Within SCAN, CaPbBi2As2O12 (C2) (remark: doubtful: it includes the strain energy of another functional's geometry) is found to have a formation energy referenced to the P312 phases of CaBiAsO6 and PbBiAsO6 of 4.906 meV per atom.